Formula; System; Functional; Theoretical band-gap energy [eV]
NiFe; (110) film, approximately 9 Å thick, {100} in cubic notation, with ruthenium replacing the outermost iron; PW91; 0.00